DFT results

Crystal; Space group; Case; Theory; Remark; Result
tetragonal zirconium trialuminide; I4/mmm, #139; random distribution of interstitial carbon, D0₂₃-type, 5.8 for every 100 host lattice sites, no phonons, directionally averaged; r2SCAN + Kubo-Greenwood on PBEsol geometries; not checked against measurements; "ρ0 44.0 μΩ·cm; concentration-normalised residual resistivity of the defects 7.6 μΩ cm per % of sites"
structurally amorphous Ni72Al18O10; -; melt-quenched, ferromagnetic initial moments, static lattice, two-current model; PBEsol + Kubo-Greenwood; "this method missed its lab check on glasses; spin mixing could raise it; its elements have begun to separate, so it may depend on the cell's size; a learned potential made the glass"; ρ_res 105 μΩ·cm